First-principles data

r²SCAN gives Hf3Pd3Al2 (space group Cmcm, No. 63) (slab: large) (remark: −1.18 eV on another face) an adsorption energy of H by r2SCAN of -0.59 eV.

r²SCAN predicts that the (0001) surface of Nb2CAs MAX phase (space group P63/mmc) (slab: large) has an adsorption energy of H by r2SCAN of -0.97 eV.

r²SCAN gives a (131)-oriented surface of ThNiSi2 (space group Cmcm, No. 63) an adsorption energy of H by r2SCAN of -0.208 eV, an adsorption energy of CO by r2SCAN of -1.74 eV and an adsorption energy of H less that of CO by r2SCAN of 1.53 eV.

r²SCAN gives a (001)-oriented surface of CuNi2O4 (space group I41/amd, No. 141) (slab: large) an adsorption energy of H by r2SCAN of -1.45 eV, an adsorption energy of CH3 by r2SCAN of 0.00 eV and an adsorption energy of H less that of CH3 by r2SCAN of -1.44 eV.

r²SCAN gives the (0001) surface of La5Ge3 (space group P63/mcm) an adsorption energy of H by r2SCAN of -1.077 eV, an adsorption energy of CO by r2SCAN of -2.38 eV and an adsorption energy of H less that of CO by r2SCAN of 1.30 eV.

r²SCAN gives a (111)-oriented surface of Ni2PtGa (space group P4/mmm, No. 123) an adsorption energy of H by r2SCAN of -0.67 eV.

r²SCAN gives HoTaN2 (space group Pnma) an adsorption energy of H by r2SCAN of -1.20 eV.

r²SCAN predicts that Nb3N (space group Pnma, No. 62) has an adsorption energy of H by r2SCAN of -1.20 eV.

r²SCAN predicts that a (021)-oriented surface of LaGe (lanthanum monogermanide) (space group Cmcm, No. 63) has an adsorption energy of H by r2SCAN of -0.47 eV, an adsorption energy of NH2 by r2SCAN of -1.27 eV and an adsorption energy of H less that of NH2 by r2SCAN of 0.79 eV.

r²SCAN predicts that a (100)-oriented surface of alpha-Pt12Si5 has an adsorption energy of H by r2SCAN of -0.43 eV, an adsorption energy of O by r2SCAN of 0.52 eV and an adsorption energy of H less that of O by r2SCAN of -0.95 eV.

r²SCAN predicts that the (105) surface of Rh2Ir3 (space group I4/mmm) has an adsorption energy of H by r2SCAN of -0.57 eV, an adsorption energy of S by r2SCAN of -2.483 eV and an adsorption energy of H less that of S by r2SCAN of 1.92 eV.